DFT results

When MgNiO2 (I41/amd) is calculated with r2SCAN+U, the bulk modulus is 189 GPa.

When Y5GeTe4 (No. 87) is calculated with r2SCAN+rVV10, the bulk modulus is 67 GPa.

We ran r2SCAN+rVV10 on Cd2K2Te3 (No. 92) and found that its bulk modulus is 20 GPa.

We ran DFT (r2SCAN) on AlScTeO6 (No. 163) and found that its bulk modulus is 182 GPa.

When MoDy2O6 (No. 13) is calculated with DFT (r2SCAN), the bulk modulus is 164 GPa.

We ran DFT (r2SCAN) on Lu5CN4 (No. 139) and found that its bulk modulus is 175 GPa.

When ScBiS3 (No. 11) is calculated with r2SCAN+rVV10, the bulk modulus is 38 GPa.

We ran DFT (r2SCAN) on CdPo (No. 216) and found that its bulk modulus is 35 GPa.

When Ga2Se5 (No. 12) is calculated with r2SCAN+rVV10, the bulk modulus is 24 GPa.

When Ta4Cu2O11 (No. 19) is calculated with r2SCAN+U, the bulk modulus is 190 GPa.

When W3Al (Pm-3n) is calculated with DFT (r2SCAN), the bulk modulus is 268 GPa.

We ran r2SCAN+rVV10 on BaLi2S2 (No. 139) and found that its bulk modulus is 49 GPa.